PBE gives Ti2Fe2Cs3O8 [P-4] a mean atomic volume of 21 Å³/atom.
HSE06 predicts that Re2Hg3O8S2 [Cmce] has a mean atomic volume of 24 Å³/atom.
r²SCAN gives AlCs2ClF4 [I4/mcm] a mean atomic volume of 30 Å³/atom.
r²SCAN predicts that YbH3 (ytterbium(III) hydride) [Fm-3m] has a mean atomic volume of 8 Å³/atom.